First-principles data

## Lu3GaZr2F20 (C2)
r²SCAN results
total magnetic moment per atom: 0.00 μ_B/atom

## LaZnGeI (#164)
r2SCAN+D4 results
total magnetic moment per atom: 0.00 μ_B/atom

## CaY3Si8 (P-4m2)
r²SCAN results
total magnetic moment per atom: 0.00 μ_B/atom

## Ca<sub>2</sub>AlGe<sub>2</sub> (#127)
PBEsol results
total magnetic moment per atom: 0.00 μ_B/atom

## CoNbTe2 (Cmce)
PBE results
total magnetic moment per atom: 0.00 μ_B/atom

## CeTh<sub>2</sub>O<sub>6</sub> (#164)
r2SCAN+rVV10 results
total magnetic moment per atom: 0.00 μ_B/atom

## SnP (Pmma)
PBEsol results
total magnetic moment per atom: 0.00 μ_B/atom

## Ag<sub>2</sub>AlBSe<sub>4</sub> (#82)
r2SCAN+rVV10 results
total magnetic moment per atom: 0.00 μ_B/atom

## YbCu2Si2 (I4/mmm)
r²SCAN results
total magnetic moment per atom: 0.00 μ_B/atom

## NaRh<sub>2</sub>P<sub>2</sub> (#38)
r²SCAN results
total magnetic moment per atom: 0.00 μ_B/atom

## BaZnSb<sub>2</sub> (#139)
r2SCAN+rVV10 results
total magnetic moment per atom: 0.00 μ_B/atom

## Mg3Hg4Pb (P4/mmm)
PBEsol results
total magnetic moment per atom: 0.00 μ_B/atom